Calculated properties

Task: estimate the r2SCAN+rVV10 result for a surface Al atom (bonded to 6 Ru and 3 Al, and to Co of the adsorbate; level with the adsorbate-free surface's top heavy atom) beside intact adsorbed CoCp(CO)2 on bare (110) face of RuAl (areal coverage of 1.00 per square nanometer).
Answer: shortest Al–Ru bond 2.56 Å, longest Al–Ru bond length 2.59 Å, min. Al-Al bond distance 2.94 Å, maximum bond distance r_max(Al–Al) 2.99 Å and substrate–adsorbate bond distance d(Al–Co) 2.54 Å